{"formula": "Pd2NiAu", "sg": "P4/mmm", "xc": "MACE-MPA-0 (machine-learned potential)", "elastic modulus C44 [GPa]": 79.65, "νH": 0.358, "polycrystalline P-wave velocity [km s⁻¹]": 4.138, "polycrystalline transverse sound velocity [km s⁻¹]": 1.944, "elastic-constant Debye temperature TD [K]": 263.9}
{"formula": "Nb6WPt (100) surface", "sg": "I4/mmm", "case": "film thickness 9.2 Å", "xc": "PET-OMAD-S (machine-learned potential)", "surface energy γ [J m⁻²]": 2.29}
{"formula": "Ba2YO3F", "sg": "P4/nmm", "case": "(100) surface, 6.5 Å film", "xc": "DFT-HSE06", "average nearest-neighbor distance [angstrom]": 2.323, "height difference between the highest and lowest nuclei in the film [angstrom]": 4.458, "closest atom–atom distance [angstrom]": 2.122}
{"formula": "Cu2SnS3", "case": "(010) slab, around 11 Å in thickness, indices relative to the ordered structure's axes, outermost S exchanged for O", "xc": "MS0", "workfunction [eV]": 4.54}
{"formula": "Ti3SiC", "case": "(001) slab, around 12 Å in thickness, indices relative to the ordered structure's axes, outermost Ti exchanged for Hf", "xc": "DFT-HSE06", "workfunction [eV]": 4.00}
{"formula": "BaZnIn3 (100) surface", "sg": "I4mm", "case": "film thickness 4.7 Å", "xc": "DFT-HSE06", "density of states within about 0.2 eV of the Fermi energy [states/eV per atom]": 0.456}
{"formula": "La3Ni4Ga2", "sg": "C2/m", "case": "Cd substituting for Ga, 1 in 6", "xc": "r²SCAN+SOC", "ΔE_sub [eV]": 1.10}
{"formula": "gahnite (ZnAl2O4)", "case": "Zr atom occupying a Zn lattice site, 1 out of 8", "xc": "MACE-MPA-0 (machine-learned potential)", "ΔE_sub [eV]": -2.02}